First-principles data

| Crystal | Space group | Method | Remark | Energy of mixing from Ag2SnS2Se and Cu2SnS2Se in the Cmc21 structure [meV/atom] |
|---|---|---|---|---|
| Sn₂AgCu₃S₄Se₂ | P1 | TM | doubtful: it includes the strain energy of another functional's geometry | 1.342 |